Simulation summary

Within r2SCAN+rVV10, tetragonal (P42/nmc) Hf0.5Zr0.5O2 with Se on 3.12% of the anion sites (stress-free, one quasi-random Hf16Zr16O62Se2 cell) (remark: the tetragonal cell is distorted, and is tetragonal only on average) is found to have an effective CN of Se of 3.9 and a mean interatomic distance from Se to its bonded neighbors of 2.641 angstrom.